First-principles data

* two-layer H-WTe2 slab with parallel orientation and AbA-BcB stacking order, sites lettered from the bottom, anions in capitals: rev-vdW-DF2 with spin-orbit coupling (remark: not checked against measurements) valence band maximum relative to the vacuum above (at K) -4.635 eV, share of the valence band maximum on layer 1 from the bottom 2 %, share of the valence band maximum on layer 2 from the bottom 98 %, conduction band minimum relative to the vacuum above (at 0.60 of the way from Γ to K) -3.912 eV, share of the conduction band minimum on layer 1 from the bottom 63 %, share of the conduction band minimum on layer 2 from the bottom 37 %
* bilayer PbBr2 in the CdI2 structure, parallel, AbC AbC stacked, sites lettered from the bottom, anions in capitals: optB86b-vdW (remark: not checked against measurements) valence band maximum relative to the vacuum above -7.018 eV, conduction band minimum relative to the vacuum above -4.365 eV